Calculated properties

compound; case; functional; remark; increase in Gibbs energy at 25 °C across the pair of points setting the barrier in ωB97M-V [kJ mol⁻¹]
aqueous etch step in which H2O cleaves the Si-Si bond of SiH2(OH)-Si(SiH3)(GeH3)2 (cluster model of SiGe); 3 additional explicit water molecules, pure water, direct pathway without an adduct; B3LYP-D4/C-PCM; this method missed its lab check; 98.9
HF attack on GeF3-H with Ge–H cleavage in water; 3 additional explicit water molecules, 1 M etchant, associative mechanism; B3LYP-D4/C-PCM; "this method missed its lab check; ωB97M-V's barriers for Ge and SiGe are far above those from measured etch rates"; 102.2
oxidation of the Ge–H bond in the germanium cluster model GeH(GeH3)2-H by HO2⁻ in water; 1 further explicit water, etchant at 1 mol/L, one-step oxidation; B3LYP-D4/C-PCM; "this method missed its lab check; with so few waters the separated reactants lie too high, so the etchant seems too reactive; ωB97M-V's barriers for Ge and SiGe are far above those from measured etch rates"; 102.7
the aqueous cleavage of the Al-O bond of Al(OH)2(H2O)-OSi(OH)3 (a cluster model of a silicate of Al) by HBr; 3 further explicit waters, etchant at 1 mol/L, its parts already together, a path on which the metal first binds the new group; B3LYP-D4/C-PCM; "this method missed its lab check; the metal has fewer neighbors than in many solids, so may react far more easily than its film; the metal may hold too few waters; ωB97M-V's barriers on metals are below measured ones; forms with a further bridge, which can be much lower, were left out"; 62.0
SiH2(OH)-Si(SiH3)3 + HO2⁻ reaction in water (Si–Si bond oxidation, silicon cluster model); multistep oxidation in 1 M etchant with 3 extra explicit solvent waters; B3LYP-D4/C-PCM; this method missed its lab check; 45.4
aqueous reaction of HF with Si(NH2)2F–NHSiH3 (a molecular model of silicon nitride) to cleave the Si–N linkage; 3 additional explicit water molecules, 1 M etchant, associative mechanism; B3LYP-D4/C-PCM; "this method missed its lab check; probably overstates the barrier, as another protonated group would leave first; another path, with a much lower barrier, may be taken instead; ωB97M-V's Si-N barriers are far below those from measured etch rates"; 58.5
Sn-N scission by HF at an oxidized Sn nitride surface (aqueous, cluster model Sn(OH)3-NHSn(OH)3); 3 additional explicit water molecules, 1 M etchant, pathway in which the metal first binds the incoming group; B3LYP-D4/C-PCM; "this method missed its lab check; the metal has fewer neighbors than in many solids, so may react far more easily than its film; the metal may hold too few waters; ωB97M-V's barriers on metals are below measured ones; forms with a further bridge, which can be much lower, were left out"; 58.2
Ge-O bond breaking by HF(aq) in a cluster model of germanium (GeH2(GeH3)-OH); 3 additional explicit water molecules, 1 M etchant, associative mechanism; B3LYP-D4/C-PCM; this method missed its lab check; 63.1
F⁻-mediated splitting of Si(OH)F2-OSiH3 (SiO2 model cluster) at its Si–O bond under aqueous conditions; 2 additional explicit water molecules, 1 M etchant, associative mechanism; B3LYP-D4/C-PCM; this method missed its lab check; 74.9
the aqueous oxidation of the Si-Si bond of Si(SiH3)(OH)2-SiH3 (a cluster model of silicon) by peracetic acid; 3 further explicit waters, etchant at 1 mol/L, multistep oxidation; B3LYP-D4/C-PCM; this method missed its lab check; 57.7
the aqueous oxidation of the Ge-Si bond of Ge(SiH3)F2-SiH3 (a cluster model of SiGe) by HO2⁻; 3 further explicit waters, etchant at 1 mol/L, multistep oxidation; B3LYP-D4/C-PCM; "this method missed its lab check; ωB97M-V's barriers for Ge and SiGe are far above those from measured etch rates"; 62.0
HF2⁻-induced rupture of the Si–H bond of Si(OH)F2-H in aqueous media; 3 additional explicit water molecules, 1 M etchant, associative mechanism; B3LYP-D4/C-PCM; this method missed its lab check; 51.6
the aqueous cleavage of the Si-O bond of Si(OSiH3)3-OH (a cluster model of SiO2) by HF; 3 further explicit waters, etchant at 1 mol/L, associative path; B3LYP-D4/C-PCM; this method missed its lab check; 69.4
the aqueous cleavage of the Zn-O bond of Zn(OH)(H2O)2-OIn(OH)2(H2O) (a cluster model of an oxide of In, Ga, Zn or Sn, such as IGZO or ITO) by HCl; 3 further explicit waters, etchant at 1 mol/L, its parts already together, a path on which the metal first binds the new group; B3LYP-D4/C-PCM; "this method missed its lab check; the metal has fewer neighbors than in many solids, so may react far more easily than its film; the metal may hold too few waters; ωB97M-V's barriers on metals are below measured ones; forms with a further bridge, which can be much lower, were left out"; 31.4
aqueous cleavage of the Si-H bond of Si(SiH3)3-H (a cluster model of silicon) by F⁻ with NH4⁺; with 3 extra water molecules treated explicitly, 1 mol L⁻¹ preassembled etchant, via an associative pathway; B3LYP-D4/C-PCM; this method missed its lab check; 113.1
Si-O bond-breaking step in wet etching of low-k SiCOH (modeled by the Si(OSiH3)(CH3)2-OSiH3 cluster) by aqueous OH⁻; 3 additional explicit water molecules, 1 M etchant, associative mechanism; B3LYP-D4/C-PCM; this method missed its lab check; 77.2
aqueous etch step in which H2O cleaves the Si-Si bond of SiH(GeH3)2-SiH3 (cluster model of SiGe); 3 additional explicit water molecules, pure water, direct pathway without an adduct; B3LYP-D4/C-PCM; this method missed its lab check; 162.0
aqueous oxidation of the Si-H bond of Si(OH)-H on an edge of a ten-atom cage cut from silicon and capped with H, as on a (100) face (a cluster model of silicon) by H2O2; multistep oxidation in 1 M etchant with 3 extra explicit solvent waters; B3LYP-D4/C-PCM; this method missed its lab check; 113.0
the aqueous cleavage of the In-N bond of In(OH)F(H2O)-NHIn(OH)2(H2O) (a cluster model of InN) by water; 3 further explicit waters, in pure water, hydrolysis; B3LYP-D4/C-PCM; "this method missed its lab check; the metal has fewer neighbors than in many solids, so may react far more easily than its film; the metal may hold too few waters; ωB97M-V's barriers on metals are below measured ones; forms with a further bridge, which can be much lower, were left out"; 61.6
cleavage of the Ge–H bond in the Ge(SiH3)3–H cluster model of SiGe by OH⁻ in aqueous solution; direct reaction in 1 M etchant without forming an adduct, 3 extra explicit solvent waters; B3LYP-D4/C-PCM; "this method missed its lab check; ωB97M-V's barriers for Ge and SiGe are far above those from measured etch rates"; 129.5
Si-C bond-breaking step in wet etching of low-k SiCOH (modeled by the Si(OSiH3)2(OH)-CH3 cluster) by aqueous HF2⁻; 3 additional explicit water molecules, 1 M etchant, associative mechanism; B3LYP-D4/C-PCM; this method missed its lab check; 186.2
aqueous-phase scission of the gallium–oxygen bond in Ga(OH)2(H2O)-OGa(OH)2(H2O) (a molecular model for Ga2O3) by H2SO4; microsolvated by 3 additional H2O, c(preassociated etchant) = 1 mol/L, entering ligand first adds to the metal center; B3LYP-D4/C-PCM; "this method missed its lab check; the metal has fewer neighbors than in many solids, so may react far more easily than its film; the metal may hold too few waters; ωB97M-V's barriers on metals are below measured ones; forms with a further bridge, which can be much lower, were left out"; 55.2
the aqueous cleavage of the Si-O bond of Si(CH3)3-OSi(OH)3 (a cluster model of a silylated oxide or low-k film) by F⁻; 3 further explicit waters, etchant at 1 mol/L, associative path; B3LYP-D4/C-PCM; this method missed its lab check; 103.0
the aqueous cleavage of the Si-N bond of Si(SiH3)(NH2)2-NHSiH3 (a cluster model of silicon-rich nitride) by OH⁻; 3 further explicit waters, etchant at 1 mol/L, associative path; B3LYP-D4/C-PCM; "this method missed its lab check; ωB97M-V's Si-N barriers are far below those from measured etch rates"; 67.8